orthorhombic K₂AgSb [#63]; DFT-PBE; heat of formation: -0.4 eV per atom
orthorhombic Ga₂AlBAs₄ [#25]; rVV10; heat of formation: 0.3 eV per atom
tetragonal GeSb₂Te₄ [#119]; DFT-PBEsol; heat of formation: 0.0 eV per atom; vs measured: GeSb2Te4 (phase not stated): formation enthalpy -92 kJ/mol
WNb2VO8 [Pmmm]; DFT-PBEsol (remark: doubtful: it includes the strain energy of another functional's geometry); heat of formation: -2.4 eV per atom
rutile VO₂ [#136]; DFT (r2SCAN) (remark: doubtful: it includes the strain energy of another functional's geometry); heat of formation: -2.6 eV per atom; vs measured: formation enthalpy -713 kJ/mol (tetragonal)
monoclinic ordered WSe₁.₅S₀.₅ [#8]; r2SCAN+D3(BJ); heat of formation: -0.7 eV per atom
YScIn2O6 [R3]; DFT-PBEsol; heat of formation: -2.6 eV per atom
monoclinic ordered Ge₀.₅Sn₀.₅O₂ [#4]; SevenNet-0 (machine-learned potential); heat of formation: -1.5 eV per atom
monoclinic ordered CdS₀.₃₇₅Se₀.₆₂₅ [#12]; PW91; heat of formation: -0.6 eV per atom
NaTaN2 [R-3m]; DFT-PBE; heat of formation: -0.7 eV per atom
trigonal ZrSiGe₂ [#156]; DFT-PBEsol; heat of formation: 0.3 eV per atom
ScLuIn2O6 [I-42m]; DFT-PBE (remark: doubtful: it includes the strain energy of another functional's geometry); heat of formation: -2.0 eV per atom
tetragonal ordered Na₀.₅Li₀.₅H [#123]; DFT-PBEsol; heat of formation: -0.3 eV per atom
orthorhombic CuZnAlP₂ [#47]; DFT-PBE; heat of formation: 0.1 eV per atom
GaIn2As3 [Cmcm]; DFT-PBEsol; heat of formation: 0.0 eV per atom
cubic BaTeO₄ [#216]; MACE-MPA-0 (machine-learned potential); heat of formation: -1.5 eV per atom
YInN2 [P4/mmm]; DFT (LDA); heat of formation: -1.1 eV per atom
W2Ti2Se7Te [P3m1]; vdW-DF-C09 (remark: doubtful: it includes the strain energy of another functional's geometry); heat of formation: -0.7 eV per atom
Janus SnSSe [#156]; DFT (LDA) (remark: doubtful: it includes the strain energy of another functional's geometry); heat of formation: -0.4 eV per atom
trigonal YScGaN₃ [#156]; DFT-PBE; heat of formation: -1.1 eV per atom
trigonal InGa₂Al₃P₆ [#157]; DFT-PBE; heat of formation: -0.5 eV per atom
Ga2InAsSb2 [I-4m2]; PET-MAD-S 1.6 (machine-learned potential); heat of formation: 0.1 eV per atom
trigonal ScInAl₂O₆ [#164]; DFT (r2SCAN) (remark: doubtful: it includes the strain energy of another functional's geometry); heat of formation: -3.0 eV per atom
Pb3P2As4Cl4 [P3m1]; rev-vdW-DF2; heat of formation: -0.2 eV per atom